Simulation summary

According to SCAN, a neutral vacancy on the Ba sublattice (next to 4 Pd and 8 Sn) in Ba2PdSn3 (Fmmm) (relative to the pure elements, supercell of 24 atoms) (remark: doubtful: it includes the strain energy of another functional's geometry) has a defect formation enthalpy ΔH_f of 3.63 eV. At the r2SCAN meta-GGA level, a neutral vacancy on the Si sublattice (site 3 of 6) in V2Co3NiSi6 (R3m) (relative to the pure elements, supercell of 36 atoms) shows a defect formation enthalpy ΔH_f of 3.32 eV. At the SevenNet-l3i5 (machine-learned potential) level, a neutral Ga-on-Mo antisite (site 3 of 3) in TiMo3Ga2C2 (P3m1) (relative to the pure elements, supercell of 32 atoms) shows a defect formation enthalpy ΔH_f of 1.84 eV. At the vdW-DF3-opt1 level, a neutral Se vacancy in CuGaSnSe4 (I-4) (35-atom cell, from the pure elements) (remark: doubtful: it includes the strain energy of another functional's geometry) shows a defect formation enthalpy ΔH_f of 1.66 eV. At the DFT (PBEsol) level, a neutral vacancy on the In sublattice in BaMg2AgIn (I4mm) (relative to the pure elements, supercell of 45 atoms) shows a defect formation enthalpy ΔH_f of 0.91 eV. At the r2SCAN+rVV10 level, a neutral vacancy on the Si sublattice (next to 2 Si, 4 Ta and 2 V) in TiTa2VSi8 (C2) (relative to the pure elements, supercell of 36 atoms) (remark: doubtful: it includes the strain energy of another functional's geometry) shows a defect formation enthalpy ΔH_f of -0.74 eV. According to mBEEF, a neutral vacancy on the Sc sublattice in Sc2Zn2Sn (P4/mbm) (relative to the pure elements, supercell of 30 atoms) (remark: doubtful: it includes the strain energy of another functional's geometry) has a defect formation enthalpy ΔH_f of 2.86 eV. At the HSE06 hybrid DFT level, neutral N in an interstitial position in Ta2Al (I41/amd) (in the aluminum-rich limit, using a cell of 24 atoms) (remark: doubtful: it includes the strain energy of another functional's geometry) shows a defect formation enthalpy ΔH_f of -1.45 eV.